Computed values

HoCuSnCl6 in P3 by DFT-r2SCAN → calculated density 3.53 g/cm3, E_compound − E_competing phases 39 meV/atom
Cl4GdRb in No. 13 by r2SCAN+rVV10 → calculated density 3.36 g/cm3, E_compound − E_competing phases 63 meV/atom, E_coh per atom 4.27 eV/atom
CdMg3O9Ta2 in No. 158 by DFT-r2SCAN → calculated density 6.74 g/cm3, E_compound − E_competing phases 9 meV/atom, E_coh per atom 6.04 eV/atom
CaCu5-type Cu5La by r2SCAN+rVV10 → calculated density 8.25 g/cm3, E_compound − E_competing phases -15 meV/atom, E_coh per atom 4.28 eV/atom, total DOS at the Fermi energy 0.60 per eV per atom
Cu4Ge2Zr3 in No. 189 by DFT-r2SCAN → calculated density 7.85 g/cm3, E_compound − E_competing phases -20 meV/atom, E_coh per atom 5.02 eV/atom, total DOS at the Fermi energy 0.36 per eV per atom
AuTl2 in No. 140 by DFT-r2SCAN → calculated density 13.11 g/cm3, E_compound − E_competing phases 21 meV/atom, E_coh per atom 2.57 eV/atom, total DOS at the Fermi energy 0.34 per eV per atom
AsFeMn in No. 189 by DFT-r2SCAN → calculated density 7.26 g/cm3, E_compound − E_competing phases 91 meV/atom, E_coh per atom 3.79 eV/atom, total DOS at the Fermi energy 0.40 per eV per atom
F6NaRb2Tl in No. 225 by r2SCAN+rVV10 → calculated density 5.12 g/cm3, E_coh per atom 3.76 eV/atom
Cl7CuSe in No. 1 by DFT-r2SCAN → calculated density 2.53 g/cm3, E_compound − E_competing phases 55 meV/atom, E_coh per atom 2.18 eV/atom
BrCd2I in No. 156 by DFT-r2SCAN → calculated density 5.00 g/cm3, E_compound − E_competing phases 45 meV/atom, E_coh per atom 1.81 eV/atom
Bi4Hg3Na2Sn in No. 8 by DFT-r2SCAN → calculated density 8.29 g/cm3, E_compound − E_competing phases 90 meV/atom, E_coh per atom 1.67 eV/atom, total DOS at the Fermi energy 0.16 per eV per atom
H12LiPd3Sr4 in No. 123 by DFT-r2SCAN → calculated density 5.11 g/cm3, E_compound − E_competing phases 13 meV/atom, E_coh per atom 3.03 eV/atom, total DOS at the Fermi energy 0.14 per eV per atom
CdSnSeBr2 in Cmcm by DFT-r2SCAN → calculated density 5.27 g/cm3, E_compound − E_competing phases 8 meV/atom, E_coh per atom 2.72 eV/atom
BePdSi in No. 216 by DFT-r2SCAN → calculated density 5.61 g/cm3, E_compound − E_competing phases 195 meV/atom, E_coh per atom 4.39 eV/atom, total DOS at the Fermi energy 0.35 per eV per atom
rhombohedral beta-CCuNS by r2SCAN+rVV10 → calculated density 3.04 g/cm3, E_compound − E_competing phases 302 meV/atom, E_coh per atom 4.78 eV/atom; vs experiment: CCuNS (phase not stated): density 2.8 g/cm³
As3Ba4KO in No. 140 by r2SCAN+rVV10 → calculated density 4.95 g/cm3, E_coh per atom 4.03 eV/atom
CCaN2 in No. 140 by DFT-r2SCAN → calculated density 2.75 g/cm3, E_coh per atom 5.75 eV/atom; vs experiment: CCaN2 (R-3m): density 2.29 g/cm³ (given as specific gravity)
BaMn2O6Sm in No. 44 by DFT-r2SCAN → calculated density 7.00 g/cm3, total DOS at the Fermi energy 0.13 per eV per atom
LiCaAs in P63/mmc by r2SCAN+rVV10 → calculated density 3.30 g/cm3, E_compound − E_competing phases 27 meV/atom, E_coh per atom 3.51 eV/atom
AlBr3Th3 in No. 221 by DFT-PBEsol → calculated density 7.63 g/cm3, total DOS at the Fermi energy 1.67 per eV per atom
Li5SbSe in P4/mmm by DFT-r2SCAN → calculated density 3.12 g/cm3, E_compound − E_competing phases 38 meV/atom, E_coh per atom 2.85 eV/atom
double perovskite LiO6ReSr2 in No. 225 by DFT-r2SCAN → calculated density 6.38 g/cm3, E_compound − E_competing phases 6 meV/atom, E_coh per atom 5.55 eV/atom
Sc2Cu4As5 in I4/mmm by r2SCAN+rVV10 → calculated density 6.68 g/cm3, E_compound − E_competing phases 23 meV/atom, E_coh per atom 4.23 eV/atom, total DOS at the Fermi energy 0.33 per eV per atom
H5NiTi4 in No. 44 by DFT-r2SCAN → calculated density 4.75 g/cm3, E_compound − E_competing phases 34 meV/atom, E_coh per atom 3.96 eV/atom, total DOS at the Fermi energy 0.50 per eV per atom